Computed values

r²SCAN predicts that a (10-10) slab of hexagonal VMoSi [P-62m] (23.0-Å-thick slab) has a WF of 4.58 eV.
HSE06 gives a (11-20) slab of rhombohedral NiCu2Al [R3m] (7.9-Å-thick slab) a mean density of states in a window of roughly ±0.2 eV centred on EF of 0.307 states/eV per atom.
DD-r²SCANH gives As substituting for Al in rhombohedral BiAlO3 [R3c] (1 in 8) a theoretical largest spacing between adjacent energy levels near the Fermi level of 3.150 eV and a theoretical highest occupied to lowest unoccupied eigenvalue gap of 3.150 eV.
r²SCAN+rVV10 gives Au at the Cr position in triclinic BaCrP2O7 [P-1] (on 1 of 4 sublattice sites) a total spin moment ms of the cell of 11 μB and a largest atomic spin magnetic moment of 3.345 μB.
EV93 gives Sn at the Ga position in a sheet of RhGaSe3 (on 1 of 4 sublattice sites) (remark: doubtful) a total spin moment ms of the cell of 0.333 μB and a largest atomic spin magnetic moment of 0.066 μB.
HSE06+D3 predicts that a 2D slab of rhombohedral Bi2Te3 [R3m] (3-layer slab) has a cleavage energy Ecl of 0.24 J m⁻².
LDA predicts that a neutral Sb-site vacancy (site 3 of 5) in monoclinic In6AsSb5 [C2] (36-atom host supercell, chemical potentials taken from the elemental phases) (remark: doubtful: it includes the strain energy of another functional's geometry) has an E_f of 2.52 eV.
PET-OMat-S (machine-learned potential) predicts that monoclinic SrCaPtLi [Cm] has a mean atomic volume of 30.3 Å^3/atom.
GW (G0W0 from r²SCAN) predicts that orthorhombic ordered Ge0.625Si0.375 [Amm2] has a theoretical largest spacing between adjacent energy levels near the Fermi level of 0.803 eV and a theoretical highest occupied to lowest unoccupied eigenvalue gap of 0.803 eV.
SG4 predicts that a neutral P-site vacancy (site 1 of 2) in rhombohedral ZrP [R3m] (supercell of 28 atoms) has a mean density of states in a window of roughly ±0.4 eV centred on EF of 0.399 states/eV per atom.
HSE06 predicts that a neutral Sc vacancy in ScAl4N5 [I-4m2] (50-atom cell, from the pure elements) has an E_f of 8.98 eV.
HSE06 gives a neutral Co vacancy (site 2 of 3) in Mn6Co5Pt [Immm] (24-atom cell) a mean density of states in a window of roughly ±0.4 eV centred on EF of 0.400 states/eV per atom, a spin polarisation of the electronic states near the Fermi level of -40.88 %, a total spin moment ms of the cell of 59.62 μB and a largest atomic spin magnetic moment of 3.837 μB.
HSE06 predicts that the (100) surface of Hg3Zn2Te5 [C2] (20.0 Å film) has a theoretical minimum direct energy gap of 1.350 eV.
r²SCAN gives A15 Nb3Pb a mean density of states in a window of roughly ±0.4 eV centred on EF of 1.109 states/eV per atom and a maximum zone-centre vibrational frequency of the computational cell of 183.1 cm-1.
rev-vdW-DF2 gives MgPd2Ag [P4/mmm] (remark: doubtful: the average over energy may be far from the value at the Fermi level itself, and can even change the other way) a mean density of states in a window of roughly ±0.4 eV centred on EF of 0.367 states/eV per atom.
DSH gives hexagonal BaS [P63/mmc] a theoretical band gap Eg of 3.52 eV. When BaS (Fm-3m) is measured, the band gap is 4.0 eV.
HSE06 predicts that Re at the Si position in A15 Mo3Si (on 1 of 8 sublattice sites) (remark: doubtful: it includes the strain energy of another functional's geometry) has a ΔE_sub of 2.45 eV.
HISS predicts that SrAu6Ge [R-3m] has a mean density of states in a window of roughly ±0.2 eV centred on EF of 0.270 states/eV per atom.
HSE06 gives Mn substituting for V in Ta2VMoC2 [P3m1] (1 in 4) (remark: doubtful: the average over energy may be far from the value at the Fermi level itself, and can even change the other way) a mean density of states in a window of roughly ±0.4 eV centred on EF of 0.355 states/eV per atom.
GGA-PBEsol gives In3Ga3P2As4 [Pm] a bulk modulus of 66 GPa.
HSE06 gives Al at the Mg position in orthorhombic MgRhCo2C [Pmmm] (on 1 of 6 sublattice sites) a mean density of states in a window of roughly ±0.4 eV centred on EF of 0.278 states/eV per atom, a spin polarisation of the electronic states near the Fermi level of -1.66 %, a total spin moment ms of the cell of 18.07 μB and a largest atomic spin magnetic moment of 1.848 μB.
LDA gives the (100) surface of RuAl2 [Fddd] (8.2 Å film) (remark: doubtful: it includes the strain energy of another functional's geometry) a surface formation energy of 2.64 J m⁻².
HSE06 predicts that a neutral N-site vacancy (next to 1 Ca, 3 Y and 2 Zr) in monoclinic CaY3Zr2N6 [C2/m] (36-atom host supercell, chemical potentials taken from the elemental phases) (remark: doubtful: it includes the strain energy of another functional's geometry) has an E_f of 3.82 eV.
HSE06 gives a neutral Y-site vacancy in triclinic YMnGeO5 [P-1] (32-atom host supercell, chemical potentials taken from the elemental phases) (remark: doubtful: it includes the strain energy of another functional's geometry) an E_f of 12.00 eV.